Q: What does r2SCAN give for a Zn atom (bonded to 4 O; 3.31 Å from the defect) at an O vacancy holding one H (charge -1; as H on metal; the missing O was bonded to 1 In and 3 Zn; nearest metals Zn at 1.7 Å, Zn at 1.9 Å, In at 2.1 Å, Zn at 2.6 Å and Zn at 2.9 Å) in non-crystalline In-Zn oxide of metal composition In:Zn = 1:5 (remark: such values missed their lab check; a learned potential made the glass; it may ionize in a larger cell; metals trap two of the electrons, and in HSE06 such forms are almost never as stable as charge +1)?
A: The quadrupole coupling C_Q of ⁶⁷Zn is -13.8 MHz and the field-gradient asymmetry η is 0.13.

Task: estimate the LAK on r2SCAN geometries result for a Zn atom (bonded to 4 O; 3.13 Å from the defect) at an O vacancy (charge +2; the missing O was bonded to 1 Ga and 2 Zn; nearest metals Zn at 1.8 Å, Zn at 1.8 Å, Ga at 2.9 Å, Zn at 3.1 Å and Zn at 3.5 Å) in amorphous Ga-Zn oxide (Ga:Zn = 1:5) (remark: such values missed their lab check; a learned potential made the glass).
Answer: quadrupole coupling C_Q of ⁶⁷Zn -19.1 MHz

Task: estimate the r2SCAN with semicore states result for a Zn atom (bonded to 4 O at 1.90 to 2.03 Å) in amorphous In-Zn oxide (In:Zn = 1:2) (defect-free, quenched sample 6) (remark: such values missed their lab check; a learned potential made the glass).
Answer: quadrupole coupling C_Q of ⁶⁷Zn 19.7 MHz

Task: estimate the LAK on r2SCAN geometries result for a Zn atom (neighbours O at 1.89, 1.98, 2.01 and 2.48 Å; nearest metal Ga at 2.90 Å; 3.95 Å from the defect) at interstitial H (charge +1; as a hydroxyl; nearest metals Ga at 2.4 Å, Zn at 2.6 Å, Zn at 2.6 Å, Ga at 2.8 Å and Zn at 3.1 Å) in amorphous phase of In-Ga-Zn-O with 1:3:6 cation stoichiometry (remark: such values missed their lab check; a learned potential made the glass).
Answer: quadrupole coupling C_Q of ⁶⁷Zn 40.5 MHz and field-gradient asymmetry η 0.60

Q: What does HSE06 on r2SCAN geometries give for a Zn atom (bonded to 5 O; 3.91 Å from the defect) at an O vacancy holding one H (charge -1; as H on metal; the missing O was bonded to 1 Ga and 2 Zn; nearest metals Zn at 1.5 Å, Ga at 1.6 Å, Zn at 1.9 Å, Ga at 3.2 Å and Zn at 3.2 Å) in amorphous Ga-Zn oxide (Ga:Zn = 1:2) (remark: such values missed their lab check; a learned potential made the glass; metals trap two of the electrons, and in HSE06 such forms are almost never as stable as charge +1)?
A: The quadrupole coupling C_Q of ⁶⁷Zn is -31.6 MHz.